Computed values

- Al(CH₃CH(CH₂)CH₃)(CH₃O) adsorbed on Al-terminated D0₂₃-ZrAl₃(110): rev-vdW-DF2 shortest bond from adsorbate Al to surface Zr 2.82 Å, shortest bond from adsorbate Al to surface Al 2.85 Å, shortest bond from adsorbate O to surface Al 1.89 Å, Al-C bond length within the adsorbate 1.99 Å, longest C-C bond length within the adsorbate 1.54 Å, Al-O bond length within the adsorbate 1.87 Å